Calculated properties

Q: What does ωB97M-V/C-PCM//B3LYP-D4 give for cleavage of the Si–C bond in Si(OH)3-CH3, a molecular model of low-k organosilicate glass, by aqueous HF (plus 4 explicit H2O, etchant conc. 1 M, proceeding associatively) (remark: this method missed its lab check; the change with temperature is unreliable)?
A: The log10 of the Eyring rate per bond in s⁻¹ (80 °C, 1 mol/L of etchant) is -14.2.

Q: What does r2SCAN-D4/SMD//B3LYP-D4 give for the oxidation of the Si–Si bond in the silicon cluster model SiH2(SiH3)-SiH3 by HO2⁻ in aqueous solution (microsolvated by 6 additional H2O, c(etchant) = 1 mol/L, oxidation in multiple steps) (remark: this method missed its lab check; the change with temperature is unreliable)?
A: The log10 of the Eyring rate per bond in s⁻¹ (80 °C, 1 mol/L of etchant) is 6.3.

Task: estimate the ωB97M-V/SMD//B3LYP-D4 result for the aqueous oxidation of the Ge-Ge bond of GeH3-GeH3 (a cluster model of germanium) by H2O2 (concerted oxidation with 3 additional explicit waters, etchant concentration 1 mol L⁻¹) (remark: this method missed its lab check; ωB97M-V's barriers for Ge and SiGe are far above those from measured etch rates).
Answer: log10 of the Eyring rate per bond in s⁻¹ (25 °C, 1 mol/L of etchant) -17.3 and log10 of the second-order Eyring rate constant per bond in L mol⁻¹ s⁻¹ (25 °C, dilute limit) -17.3

Q: What does ωB97M-V/C-PCM//B3LYP-D4 give for Si-O hydrolysis of SiF3-OAl(OH)2(H2O) (Al silicate cluster) aided by H3PO4(aq) (plus 3 explicit H2O, etchant conc. 1 M, proceeding associatively) (remark: this method missed its lab check; the change with temperature is unreliable; the metal has fewer neighbors than in many solids, so may react far more easily than its film; the metal may hold too few waters; forms with a further bridge, which can be much lower, were left out)?
A: The log10 of the Eyring rate per bond in s⁻¹ (80 °C, 1 mol/L of etchant) is 4.3 and the log10 of the Eyring rate per bond in s⁻¹ (160 °C, 1 mol/L of etchant) is 5.4.

Task: estimate the LC-ωPBE-D3(BJ)/SMD//B3LYP-D4 result for edge-site SiH-H Si-H oxidation on a ten-atom H-terminated silicon cage (Si(100) cluster model) by H2O2 with NH3, aqueous (3 extra waters included explicitly, relative to the preassociated etchant at 1 M, multistep oxidation path) (remark: this method missed its lab check; the change with temperature is unreliable).
Answer: log10 of the Eyring rate per bond in s⁻¹ (80 °C, 1 mol/L of preassociated etchant) -8.2

Q: What does LC-ωPBE-D3(BJ)/SMD//B3LYP-D4 give for hydrolytic cleavage of the Si-C linkage of SiF3-C6H5 by H3O⁺(aq) (cluster model, low-k film as deposited or plasma-treated) (plus 3 explicit H2O, etchant conc. 1 M, proceeding associatively) (remark: this method missed its lab check; the change with temperature is unreliable; probably too high, as the hydronium must stay beside the bond)?
A: The log10 of the Eyring rate per bond in s⁻¹ (80 °C, 1 mol/L of etchant) is -10.6 and the log10 of the Eyring rate per bond in s⁻¹ (160 °C, 1 mol/L of etchant) is -8.3.

Q: What does DLPNO-CCSD(T)/CBS//B3LYP-D4 plus ωB97M-V/SMD solvation give for the aqueous cleavage of the Si-H bond of Si(CH3)3-H (a cluster model of hydrogen-rich SiC or SiCO) by F⁻ (plus 3 explicit H2O, etchant conc. 1 M, proceeding associatively) (remark: this method missed its lab check; the change with temperature is unreliable)?
A: The log10 of the Eyring rate per bond in s⁻¹ (80 °C, 1 mol/L of etchant) is -5.6.

Task: estimate the ωB97M-V/C-PCM//B3LYP-D4 result for the aqueous oxidation of the Si-Si bond of SiH2(SiH3)-SiH3 (a cluster model of silicon) by H2SO5 (3 further explicit waters, etchant at 1 mol/L, its parts already together, one-step oxidation) (remark: this method missed its lab check; the change with temperature is unreliable; another saddle is lower in this method).
Answer: log10 of the Eyring rate per bond in s⁻¹ (80 °C, 1 mol/L of preassociated etchant) -11.1 and log10 of the Eyring rate per bond in s⁻¹ (130 °C, 1 mol/L of preassociated etchant) -9.3